Crystal; Case; Theory; Remark; Oxygen-17 quadrupolar coupling C_Q [MHz]; EFG asymmetry parameter η
a-InGaZnO4; "O atom (bonded to 1 In, 1 Ga and 1 Zn; 2.84 Å from the defect) at an O vacancy (charge 0; the missing O was bonded to 2 In and 1 Ga; nearest metals In at 1.9 Å, In at 1.9 Å, Ga at 3.0 Å, In at 3.1 Å and Ga at 3.5 Å)"; r²SCAN; "such values missed their lab check; a learned potential made the glass"; 4.99; 0.13